amorphous InGaZnO4 of low density (4.75 g/cm³), nearest metal to an H on metal at an O vacancy holding one H (charge -1; with two electrons trapped on metals)
functional: LAK on r²SCAN geometries
remark: such values missed their lab check; a learned potential made the glass; some sites may ionize in a larger cell; most sites are probably less stable than at charge +1
⁶⁷Zn nuclear quadrupole coupling constant C_Q (mean absolute value, 4 sites with Zn in that position): 34.9 MHz
min abs(C_Q) of ⁶⁷Zn over 4 sites where the atom is Zn: 22.0 MHz
maximum magnitude of the ⁶⁷Zn quadrupolar coupling constant C_Q over 4 sites where that atom is Zn: 52.0 MHz
standard deviation (1σ) of the magnitude of the ⁶⁷Zn quadrupolar coupling constant C_Q over 4 Zn sites: 12.9 MHz